DFT results

Crystal  Symmetry  Functional  Volume [Å³/atom]
tetragonal Cu3Te2  P4mm, no. 99  DFT (PBEsol)  18.8
trigonal MgAg2Te2  P-3m1, no. 164  r2SCANh  25.1